DFT results

oxygen vacancy close to the interface between amorphous SiO2 and (010) β-Ga2O3, 0.4 Å into the amorphous SiO2 from interface 1, at a site bonded to 2 Ga + 1 Si by r²SCAN (remark: one site in one model; shallow levels aren't counted) => stable charge with the Fermi level at the VBM of β-Ga2O3 2 e, stable charge state q for EF at conduction-band minimum of β-Ga2O3 0.00 e
V_O + N near the interface of amorphous Al2O3 on beta-Ga2O3(-201), 0.7 Å into the amorphous Al2O3 from interface 2 by r²SCAN (remark: one site in one model; shallow levels aren't counted; includes a wider rearrangement of the stack; a more oxidized form may be more stable) => stable charge with the Fermi level at the VBM of β-Ga2O3 5 e, stable charge state q for EF at conduction-band minimum of β-Ga2O3 -1 e